crystal & symmetry & case & method & calculated VBM–CBM gap [eV] \\
\hline
Ir0.25Al3.75C3 & R-3m, rhombohedral & substitutionally disordered alloy & DFT-HSE06 & 1.00 \\
NiLi2Cl5 & Cmcm, orthorhombic & - & r2SCAN+U+rVV10 & 0.36 \\
In0.033B0.967P & P63mc, hexagonal & substitutionally disordered alloy & DFT-HSE06 & 1.71 \\
GaNb4C2P & P-6m2, hexagonal & - & DFT-r2SCAN & 0.00 \\
Al0.622In0.378As & F-43m, cubic & substitutionally disordered alloy & DFT-HSE06 & 1.86 \\
IrBa2O5 & Pnma, orthorhombic & - & DFT-r2SCAN & 0.84 \\
La3Nb0.2Sb0.8O7 & Cmcm, orthorhombic & substitutionally disordered alloy & DFT-HSE06 & 4.79 \\
Y0.75Lu0.25VO3 & Pnma, orthorhombic & substitutionally disordered alloy & DFT-HSE06 & 2.43 \\